DFT results

formula, space group, system, theory, remark, substitution energy E_sub [eV]
MoSn2, No. 140, "Cd replacing Sn, 1 in 16", r2SCAN-L, doubtful: it includes the strain energy of another functional's geometry, 0.79
ilmenite-type MgSiO3, -, "Hf replacing Mg, 1 in 14", WC, doubtful: it includes the strain energy of another functional's geometry, 4.90